Simulation summary

Task: estimate the r²SCAN result for Rb2NaMoF6 (space group Fm-3m).
Answer: density 4.22 g/cm^3 and cohesive energy 4.29 eV atom⁻¹
In the lab, it shows a density of 4.13 g/cm³ (elpasolite, powder).

Q: What does r²SCAN give for Ca2FeCdSn2 (space group P4/nmm)?
A: The density is 5.30 g/cm^3, the decomposition energy ΔEd (compound minus competing phases) is 135 meV per atom, the cohesive energy is 3.15 eV atom⁻¹ and the density of states at the Fermi level is 0.13 per eV per atom.